Computed values

At the r²SCAN+D4 level, the (011) surface of PtC8S4F12 (P21/c) shows an ionization energy of 7.02 eV.
According to DFT (r2SCAN), the (10-10) facet of Al$_{3}$BC$_{3}$ (P6$_{3}$/mmc, #194) has an ionization energy of 4.82 eV.
At the r²SCAN+rVV10 level, the (010) surface of C14H12N4S2F2 (P-1) shows an ionization energy of 5.55 eV.
At the DFT (r2SCAN) level, the (101) facet of SnHgLi$_{2}$Se$_{4}$ (I-42m, #121) shows an ionization energy of 5.35 eV.
At the DFT (r2SCAN) level, the (010) facet of alpha-LiSiON shows an ionization energy of 5.89 eV.
According to DFT (r2SCAN), the (10-1) facet of Ti$_{2}$PbO$_{6}$ (C2/m, #12) has an ionization energy of 7.28 eV.
According to DFT (r2SCAN), the (20-1) surface of Ga4SnO8 (C2/m) has an ionization energy of 8.06 eV.
According to DFT (r2SCAN), the (21-31) facet of beta-TeO$_{3}$ has an ionization energy of 6.33 eV.
According to r²SCAN+rVV10, the (100) surface of Ca3LaSb3 (P213) has an ionization energy of 4.24 eV.
At the r²SCAN+rVV10 level, the (01-12) facet of 3R-InAgO$_{2}$ shows an ionization energy of 5.53 eV.
At the DFT (r2SCAN) level, the (110) facet of MoMg$_{3}$N$_{4}$ (I-42m, #121) shows an ionization energy of 5.78 eV.
At the DFT (r2SCAN) level, the (011) facet of InOF (Fddd, #70) shows an ionization energy of 7.31 eV.
According to DFT (r2SCAN), the (10-11) surface of K4Zr5O12 (P-3m1) has an ionization energy of 4.34 eV.
According to DFT (r2SCAN), the (100) surface of Li2TeS3 (P21/c) has an ionization energy of 5.68 eV.
At the DFT (r2SCAN) level, the (010) face of monoclinic Ag2BeSiS4 (Pc, monoclinic) shows an ionization energy of 6.20 eV.
At the DFT (r2SCAN) level, the (111) facet of BiLi$_{2}$Na (Fm-3m, #225) shows an ionization energy of 2.56 eV.